Calculated properties

Task: estimate the PBEsol ΔSCF on r2SCAN geometries result for a Ru atom (bonded to 11 Ru at 2.64 to 2.73 Å and 1 Al at 2.77 Å; bonded to the added Al; 2.0 Å into the electrode from the electrode's outer plane) at Al on Ru's site (in the electrode's outer plane) in a stack of amorphous SiO2 between Ru(0001) electrodes with 1.1 more O per nm² (remark: atoms' shifts narrowly missed their lab check; one small model of the interface).
Answer: Ru 3d binding energy relative to gas-phase RuO4 (solid referenced to the Fermi level, gas to the vacuum level) -14.73 eV, Ru 3d core-level shift relative to the mean binding energy inside the defect-free electrode -0.14 eV, Ru 3d binding energy shift due to initial-state effects, relative to the line averaged over the electrode interior before the defect is introduced -0.09 eV and contribution of final-state effects to the ruthenium 3d XPS shift from the mean peak position inside the electrode of the defect-free system -0.05 eV

Task: estimate the PBE0-D3(BJ)/SMD//B3LYP-D4 result for aqueous scission of the Si-Si bond in Si(OH)-Si by HF2⁻ together with NH4⁺ at the corner of a 10-atom silicon cage terminated with H, a cluster model of Si (111) (3 further explicit waters, etchant at 1 mol/L, its parts already together, associative path) (remark: this method missed its lab check; no saddle was found, so a constrained structure stands in for it).
Answer: TS2 free energy referenced to the infinitely separated reactants (Si–Si bond rupture and H transfer, 25 °C) 76.1 kJ mol⁻¹

Q: What does transition-state theory on RPBE//r2SCAN+rVV10 give for the reaction SiH4 → SiH3* + H* (dissociative adsorption) on clean Al(111) (1.10 nm² cell) (remark: r2SCAN+rVV10 missed its lab check on barriers; a barrierless path may exist; a higher saddle may lie on the way)?
A: The log rate (base 10, s⁻¹ per free site) with the gas at 1 Torr as the initial state, at 100 °C is -9.6, the log rate (base 10, s⁻¹ per free site) with the gas at 1 Torr as the initial state, at 200 °C is -6.9, the log rate (base 10, s⁻¹ per free site) with the gas at 1 Torr as the initial state, at 300 °C is -5.1 and the log rate (base 10, s⁻¹ per free site) with the gas at 1 Torr as the initial state, at 400 °C is -3.8.

Q: What does r2SCAN+rVV10 give for polar orthorhombic (Pca21) Hf0.5Zr0.5O2 with Sc on 6.25% of the cation sites and W on 3.12% of the cation sites (stress-free, one quasi-random Zr15Hf14Sc2WO64 cell, uniform polarization reversal through the tetragonal structure)?
A: The V_TS per cation is 33.52 Å^3 and the calculated band gap E_g (at the transition state) is 3.1 eV.

Q: What does r²SCAN give for a vacancy–S defect pair (VSi–SC) in 4H-SiC (on the hexagonal site of C and the quasi-cubic site of Si, net spin 1 μB at charge -1 and 0 μB at charge -2)?
A: The ΔQ in the one-dimensional configuration coordinate diagram (-1/-2) is 0.76 amu^½ Å and the maximum ionic displacement between the -1 and -2 charge states is 0.07 Å.

Task: estimate the r²SCAN result for V_O + N near the interface of a-Al2O3 on a-In3GaZn2O8 (2.6 Å into the amorphous In3GaZn2O8 from interface 1) (remark: one site in one model; one charge is only metastable; the glass itself may hold the carrier; the defect moves or rebonds away from this site; includes a wider rearrangement of the stack; the same calculation in HSE06 missed its lab check).
Answer: trap energy E_T − E_V for the +4/+3 transition, with respect to the a-In3GaZn2O8 valence band 1.30 eV

Task: estimate the RPBE//rev-vdW-DF2 result for atomic O on CH2CHCH2-precovered Mo(321) (2.7 CH2CHCH2/nm²) (1.11 nm² cell) (remark: the same calculation in rev-vdW-DF2 missed its lab check on clean surfaces).
Answer: formation energy referenced to gas-phase H2O and H2 -1.25 eV and adsorption energy difference from the bare surface (positive if weaker) 0.17 eV

Task: estimate the HSE06 on r2SCAN geometries result for an O atom (bonded to 4 Zn; 3.80 Å from the defect) at interstitial H (charge -1; as a hydroxyl; nearest metals Zn at 2.4 Å, Zn at 2.5 Å, Zn at 2.6 Å, Zn at 2.6 Å and Ga at 3.2 Å) in amorphous Ga-Zn mixed oxide with a molar Ga-to-Zn ratio of 1:2 (remark: such values missed their lab check; a learned potential made the glass; metals trap two of the electrons, and in HSE06 such forms are almost never as stable as charge +1; includes a lasting rearrangement of the glass).
Answer: ¹⁷O quadrupole coupling constant (C_Q) 4.34 MHz

Q: What does r2SCAN+rVV10 give for the band of the twist of CH2 bonded to C and N (mixed with the rock of CH3 bonded to C; 4 modes per cell) at the reacting site after the step Hf(NEtMe)4 → Hf(NEtMe)3* + NEtMe* on bare Ge(100), with buckled dimers (p(2×2)) (1.3 nm² cell) (remark: not checked against measurements; the product may have lower forms)?
A: The integrated IR absorption intensity per cell, polarised along the surface normal is 2.0 km/mol.

Q: What does optB88-vdW//rev-vdW-DF2 give for the reaction Ir(cod)(Cp)* → Ir(cod)* + (Cp)* on Ir(111) precovered with 5.6 CO per nm² (1.61 nm² cell, cod: 1,5-cyclooctadiene) (remark: the same calculation in rev-vdW-DF2 missed its lab check on clean surfaces' barriers; the path may rise further; only an estimate, as no saddle converged)?
A: The barrier height from the adsorbed reactant to the transition state is 0.61 eV.

Task: estimate the rev-vdW-DF2 result for a 5-layer stack of GaSe in AbbA BccB AbbA BccB AbbA stacking (sites lettered from the bottom, anions in capitals) (remark: not checked against measurements; sensitive to the choice of valence shells).
Answer: interlayer binding energy per van der Waals gap 15.65 meV/Å²

Q: What does LAK on r2SCAN geometries give for a Ga atom (bonded to 5 O; 2.75 Å from the defect) at interstitial H (charge +1; as a hydroxyl; nearest metals Ga at 2.3 Å, Ga at 2.6 Å, Ga at 2.7 Å, Ga at 2.7 Å and Ga at 2.9 Å) in glassy Ga2O3 (remark: such values missed their lab check; a learned potential made the glass)?
A: The nuclear quadrupole coupling constant C_Q of ⁷¹Ga is 18.4 MHz.

Q: What does HSE06 give for a H–Ti defect pair (H_i–Ti_Al) in w-AlN (charge +1, spin 1/2, about Cs symmetry, nucleus: Al with 4 N at 1.89 to 1.90 Å, 3.2 Å from the atom with the most spin, mean of 2 alike) (remark: this charge is never the stable one)?
A: The ²⁷Al quadrupolar coupling constant is 1.40 MHz, the quadrupole asymmetry parameter is 0.10, the site spin magnetisation (Voronoi-cell integration) is 0.003 electrons and the integrated p spin density inside the atomic PAW sphere is 0.001 electrons.

Q: What does r²SCAN give for a Si–N defect pair (SiHf–NO) in hafnon (HfSiO4) (in its lowest form at each charge) (remark: not checked against measurements)?
A: The (0/-1) acceptor level above the valence band is 1.74 eV, the pressure dependence of the (0/-1) level above E_V, d(E_T − E_V)/dP is 34 meV/GPa and the pressure coefficient of E_C − ε(0/-1) is -9 meV/GPa.

Task: estimate the ωB97X-D3(BJ) result for the reactant-complex minimum on the gas-phase potential energy surface for the protolysis InCl3 + (CH3)3CNH2 → In((CH3)3CNH)Cl2 + HCl (singlet).
Answer: In-Cl bond length (bond that breaks during the reaction) 2.33 Å, Mayer bond order of the In–Cl bond broken in the reaction 0.96, H-N bond length (bond that breaks during the reaction) 1.02 Å, Mayer bond order of the H–N bond broken in the reaction 0.94, distance between the In and N atoms that become bonded in the reaction 2.25 Å and Mayer bond order of the In–N bond formed in the reaction 0.44

Q: What does LAK on r2SCAN geometries give for an O atom (bonded to 2 In and 2 Zn; 3.27 Å from the defect) (the lower in coupling of 2 such) at an O vacancy with one H 4.2 Å away (charge +1; as H on metal; the missing O was bonded to 3 In and 1 Zn; the metals nearest to the vacant site are In at 2.0 Å, In at 2.3 Å, In at 2.5 Å, Zn at 2.6 Å and Zn at 2.6 Å) in amorphous In-Zn mixed oxide with a molar In-to-Zn ratio of 1:1 (remark: such values missed their lab check; a learned potential made the glass; the sign means little, as η is near 1)?
A: The ¹⁷O quadrupole coupling constant (C_Q) is 1.67 MHz.

Task: estimate the r²SCAN result for Ir on Hf's site in Hf (P63/mmc) (remark: not checked against measurements).
Answer: heat of solution of Ir from bulk iridium -0.76 eV

Task: estimate the rev-vdW-DF2 result for Mg_6 on hydroxylated monoclinic HfO2(-111) (2.3 terminal, 2.3 bridging OH per nm²) (lowest form found, unreacted with the surface) (remark: the same calculation in r2SCAN+rVV10 missed its lab check).
Answer: energy gain per atom on clustering of isolated adatoms (positive if clustering is favourable) 0.27 eV, E_(N−1) + E_1 − E_N (adsorbed clusters and isolated adatom) 0.30 eV, excess energy per atom relative to the bulk metal 0.53 eV, energy released per atom on forming the adsorbed cluster from free gas-phase atoms (positive if exothermic) 0.84 eV, fragmentation energy into adsorbed clusters of 4 and 2 atoms 0.08 eV and fragmentation energy into adsorbed clusters of 3 and 3 atoms 0.35 eV

Task: estimate the r2SCAN molecular dynamics result for a recoiling Al atom in AlF3 (α-AlF3 structure, bonded to 6 F, 176-atom cell at 0 K, kicked along [1 -0.14 -0.86 -0.18], 22° from pointing at a bonded neighbour, on a line that passes 0.5 Å from the F atom 4.1 Å ahead, one trajectory after a recoil of 56.3 eV).
Answer: PKA displacement magnitude Δr(t = 35.99 fs) 3.85 Å, PKA displacement magnitude Δr(t = 54.38 fs) 4.23 Å, PKA displacement magnitude Δr(t = 81.07 fs) 3.98 Å, PKA displacement magnitude Δr(t = 122.58 fs) 4.07 Å, PKA displacement magnitude Δr(t = 181.69 fs) 3.02 Å and PKA displacement magnitude Δr(t = 271.8 fs) 2.53 Å

Task: estimate the r2SCAN with HSE06 band edges result for a substitutional Sb impurity at the Al site (SbAl) in indium aluminum phosphide (InAl3P4) (P-43m) (an ordered alloy) (remark: such peaks were too low in GaN).
Answer: emission maximum assuming radiative electron capture by a center of charge +2 1.06 eV

Task: estimate the r2SCAN+rVV10 result for a slab model of the orthorhombic Pca21 Hf0.5Zr0.5O2 (111) surface (free-standing, 10 cation layers) (polar axis c, Hf and Zr in alternate planes, with 1 × (F⁻ added on the positive face and O replaced by F on the negative face) per 45 Å² cell) (remark: not checked against measurements).
Answer: ECoN in cation layer 1 (numbered from the positive face of the polarization) 5.8, ECoN in cation layer 2 (numbered from the positive face of the polarization) 6.7, ECoN in cation layer 3 (numbered from the positive face of the polarization) 6.8, ECoN in cation layer 4 (numbered from the positive face of the polarization) 6.8, ECoN in cation layer 5 (numbered from the positive face of the polarization) 6.8 and ECoN in cation layer 6 (numbered from the positive face of the polarization) 6.8

Q: What does ωB97M-V//ωB97X-D3(BJ) give for the gas-phase reaction of ReCl5 with (CH3)2NNH2 to form Re(CH3N(CH3)NH)Cl4 by proton transfer and HCl elimination (remark: this method missed its lab check on transition metals' reaction enthalpies; strong spin-orbit coupling is left out)?
A: The Δ_rH(298 K) is -83.2 kJ mol⁻¹, the reaction Gibbs energy Δ_rG at 100 °C and 1 bar is -71.4 kJ mol⁻¹, the reaction Gibbs energy Δ_rG at 200 °C and 1 bar is -68.2 kJ mol⁻¹, the reaction Gibbs energy Δ_rG at 300 °C and 1 bar is -65.2 kJ mol⁻¹ and the reaction Gibbs energy Δ_rG at 400 °C and 1 bar is -62.3 kJ mol⁻¹.

Q: What does ωB97X-D3(BJ) give for gaseous AsH(NEt2)2⁻ (doublet, anion of: bis(diethylamino)arsine) (remark: the ion is at best metastable)?
A: The Hirshfeld atomic charge of As is -0.03 e, the Hirshfeld charge q of the H atom bonded only to the central As is -0.05 e, the Hirshfeld charge on each diethylamido ligand is -0.46 e, the unpaired spin population on arsenic from Hirshfeld analysis is 0.56, the Hirshfeld spin population of the monatomic H ligand on the central As is 0.01 and the Hirshfeld spin population on each diethylamido ligand is 0.21.

Q: What does PBEsol ΔSCF on HSE06 geometries give for a Si atom (bonded to 1 H at 1.48 Å, 1 N at 1.81 Å and 2 C at 1.82 to 1.92 Å; 5.7 Å from the defect's centre; 0.7 Å into the 4H-SiC from the interface) at interstitial H (charge -1; 2.4 Å into the amorphous SiO2 from the interface) in a stack of nitrided SiO2 on the (11-20) face of 4H-SiC (remark: atoms' shifts narrowly missed their lab check; one small model of the interface; the frozen core made Si's shifts 12% too large in test molecules)?
A: The Si 2p BE shift vs. the same atom without the defect is -0.90 eV, the initial-state Si 2p binding energy shift relative to the same atom in the defect-free structure is -0.89 eV and the final-state (screening) contribution to the Si 2p binding energy shift relative to the same atom in the defect-free structure is -0.01 eV.